Calculated properties

r2SCAN run on Lu2O3 (space group Ia-3), (111) surface finished: surface formation energy = 1.17 J m-2
r2SCAN run on HgTl5Te2 (103) (space group I4/mcm, No. 140) (remark: perhaps lowered by a distortion) finished: surface formation energy = 0.22 J m-2
r2SCAN run on Ta2Nb2C3 (31-1) (space group C2/m, No. 12) finished: surface formation energy = 2.06 J m-2
r²SCAN+rVV10 run on ScAs3S6 (space group R-3), (10-10) surface (remark: perhaps lowered by a distortion) finished: surface formation energy = 0.18 J m-2
r²SCAN+rVV10 run on BiScTe3 (space group R3m), (0001) surface finished: surface formation energy = 0.23 J m-2
r²SCAN+rVV10 run on Ba2Ag2Te3 (100) (space group C2/m, No. 12) finished: surface formation energy = 0.44 J m-2
r2SCAN run on Ir2InB2 (space group Cmmm), (021) surface (remark: perhaps lowered by a distortion) finished: surface formation energy = 0.04 J m-2
r²SCAN+rVV10 run on half-Heusler LiZnAs (211) finished: surface formation energy = 0.91 J m-2
r²SCAN+rVV10 run on ZnSe (10-11) (space group P6222, No. 180) finished: surface formation energy = 0.57 J m-2; vs lab value: ZnSe (F-43m): surface energy = 0.6 J/m² ((110) face, fracture energy, fracture experiments)
r2SCAN run on Ti11O18 (space group P1), (120) surface finished: surface formation energy = 1.29 J m-2
r2SCAN run on CuPdF4 (001) (space group P21/c, No. 14) finished: surface formation energy = 0.13 J m-2
r2SCAN run on Ag6Au7 (10-17) (space group R-3m, No. 166) finished: surface formation energy = 0.81 J m-2
PBEsol run on brownmillerite-type Sr2In2O5 (211) finished: surface formation energy = 1.12 J m-2
r2SCAN run on Cd5Al2Te8 (001) (space group I-4m2, No. 119) finished: surface formation energy = 0.35 J m-2
r2SCAN run on Y4SnN3 (21-30) (space group P63/mmc, No. 194) (remark: perhaps lowered by a distortion) finished: surface formation energy = 1.42 J m-2
r2SCAN run on Ag2Ga2Se3S (110) (space group C2, No. 5) finished: surface formation energy = 0.37 J m-2
r²SCAN+rVV10 run on RbAgHfSe3 (210) (space group P21/m, No. 11) finished: surface formation energy = 0.50 J m-2
r²SCAN+rVV10 run on CdIn2Se2S2 (110) (space group F-43m, No. 216) (remark: may be polar) finished: surface formation energy = 0.61 J m-2
r2SCAN run on Rb6Si10O23 (100) (space group Amm2, No. 38) (remark: may be polar) finished: surface formation energy = 1.11 J m-2
r2SCAN run on Ca6MoO8 (311) (space group Fm-3m, No. 225) finished: surface formation energy = 1.27 J m-2
r2SCAN run on BaCuGe (11-22) (space group P-6m2, No. 187) finished: surface formation energy = 0.71 J m-2
r2SCAN run on Ir3Ge7-type Mo3Sb7 (211) finished: surface formation energy = 0.93 J m-2
r2SCAN run on CaTcO3 (space group Pnma), (100) surface finished: surface formation energy = 1.61 J m-2
r2SCAN run on NiPdGe2 (001) (space group P21/m, No. 11), ISPIN = 1 finished: surface formation energy = 1.32 J m-2
r²SCAN+rVV10 run on In7Te10 (02-21) (space group R32, No. 155) finished: surface formation energy = 0.40 J m-2
r2SCAN run on Sm2MgSe4 (310) (space group Fd-3m, No. 227) finished: surface formation energy = 0.61 J m-2
r2SCAN run on Mg5Al2Te8 (space group I-4m2), (110) surface finished: surface formation energy = 0.38 J m-2
r²SCAN+D4 run on AlS (11-20) (space group R3m, No. 160) finished: surface formation energy = 0.99 J m-2
r2SCAN run on BaSrHfZrO6 (space group F-43m), (211) surface finished: surface formation energy = 1.52 J m-2
r²SCAN+rVV10 run on SnClF (space group Pnma), (012) surface finished: surface formation energy = 0.27 J m-2
r2SCAN run on Sc5Si2Sb2 (space group Cmce), (100) surface finished: surface formation energy = 0.70 J m-2
r²SCAN+rVV10 run on HgIn6Te4 (01-1) (space group P-1, No. 2) finished: surface formation energy = 0.41 J m-2